the R-3m KLaTe2 (10-11)/R3c LiTaO3 (11-20) interface was studied in r²SCAN+rVV10 with HSE06 band edges, where its valence offset (film less substrate) equals 3.37 eV and its conduction offset (film less substrate) equals 0.08 eV.

Within r²SCAN+rVV10, InSe on HfNBr is found to have a binding energy of 12.45 meV/Å², a spacing of 3.496 Å and an interface dipole of 0.086 eV.

a P4/mmm CoPt (100)/Pnma TiSi (001) junction was studied in r²SCAN+rVV10, where its work of separation equals 4.15 J/m², its shortest distance across equals 2.23 Å and its contact potential equals 0.82 eV.

R-3m NaHoS2 (10-14) covered by Pnma Ru4Si3 (001) was studied in r²SCAN+rVV10 with HSE06 band edges (remark: this method failed a lab check: a barrier's change between two metals on one substrate; 4f levels left out), where its electron barrier equals 0.89 eV and its hole barrier equals 2.22 eV.

Within a dielectric-dependent hybrid+SOC, CaSnO3/SrHf0.5Ti0.5O3 on SrHf0.5Ti0.5O3(001) (remark: this method failed a lab check: barrier for electrons) is found to have an electron barrier from the first layer into the second of 0.461 eV.

Within r²SCAN+rVV10 with HSE06 band edges, the Fm-3m CaF2 (110)/F-43m SiC (110) interface is found to have a valence offset (film less substrate) of -5.23 eV and a conduction offset (film less substrate) of 2.04 eV.

Within r²SCAN+rVV10, a P2_1/c La2Si2O7 (001)/P-6m2 WN (10-10) junction (remark: this method missed its lab check) is found to have a static permittivity of the film along the normal of 10.7.

Within r²SCAN+rVV10 with HSE06 band edges, 1L-antimonene in contact with Ir (110) (remark: the sheet didn't stay whole; this method failed a lab check: a barrier's change between two contacts, against spectra) is found to have an electron barrier of 0.892 eV and a hole barrier of 0.578 eV.

Within r²SCAN+rVV10, a Pm-3m FeCo (110)/Fm-3m CaF2 (110) junction is found to have a shortest distance across of 2.28 Å and an interface dipole of 2.54 eV.

a P4/mmm MnAl (001)/P6_3/mmc BaAgP (10-10) junction was studied in r²SCAN+rVV10 (remark: this method failed a lab check: work of separation), where its work of separation equals 1.60 J/m².

P63/mmc LaSeF(0001) on Fm-3m ZrO2(111) was studied in r²SCAN+rVV10 with HSE06 band edges, where its valence offset (film less substrate) equals 2.90 eV and its conduction offset (film less substrate) equals 0.36 eV.

Within r²SCAN+rVV10, P213 CoSi(110) on P-4m2 InGaSb2(100) [zincblende (110)] (remark: this method failed a lab check: work of separation) is found to have a work of separation of 1.51 J/m².

the Mg (0001)/V2C (111) (ζ-Fe2N structure) interface was studied in r²SCAN+rVV10, where its work of separation equals 2.39 J/m², its work of adhesion (at most twice the metal's surface energy) equals 1.33 J/m², its contact angle equals 0 degrees and its spacing equals 1.51 Å.

an Au3Zn/β-Ga2O3 (100) Schottky junction was studied in DFT (r2SCAN), where its interface energy equals 1.32 J/m².

an I4/mmm In (101)/P6_3/mmc Ti2AlC (0001) junction was studied in r²SCAN+rVV10, where its work of separation equals 3.01 J/m², its shortest distance across equals 2.87 Å and its contact potential equals -0.82 eV.

Within r²SCAN+rVV10, bilayer TiNI (remark: this method failed a lab check: normal stiffness) is found to have a normal stiffness of 42.6 GPa/nm.

Within r²SCAN with HSE06's opening, amorphous SiO2/largely crystalline HfO2 with a layer of W oxide at 10.9×10¹⁴ cations/cm² (remark: a learned potential made the glass; this method failed its lab check) is found to have a calculated slab gap of 3.286 eV.

a P4_2/mnm TiO2 (101)/P4_2/mnm CoF2 (101) junction was studied in r²SCAN+rVV10, where its work of separation equals 2.21 J/m², its shortest distance across equals 2.00 Å and its interface dipole equals -0.58 eV.

the Ge0.7Ta0.3O2.15/Ge interface was studied in r²SCAN with hybrid band edges (remark: a learned potential made the glass; this method failed its lab check), where its electron barrier equals 1.732 eV and its hole barrier equals 4.478 eV.

Pt(111) on Li2O(110) (antifluorite structure) was studied in r²SCAN+rVV10, where its spacing equals 2.30 Å.

In the lab, the interface of GaSb with ZnTe shows a valence band offset of 0.34 eV (GaSb's edge is the higher, (110) face, crystalline ZnTe on GaSb(110), photoemission). Within HSE06+SOC, GaSb/ZnTe on InP0.5625Sb0.4375(110) is found to have a hole barrier from the first layer into the second of 0.774 eV, a calculated first layer's gap of 0.438 eV and a calculated second layer's gap of 1.841 eV.

Within DFT (r2SCAN), a Nb3Ir/InAlAs2 (001) Schottky junction is found to have an interface energy of 0.86 J/m².

a Zr/InGaAs2 (001) Schottky junction was studied in DFT (r2SCAN), where its interface energy equals -1.53 J/m².

Within r²SCAN+rVV10, a Cmc2_1 Si2N2O (110)/F-43m BeS (110) junction is found to have a work of separation of 1.59 J/m², a shortest distance across of 1.62 Å and an interface dipole of 0.34 eV.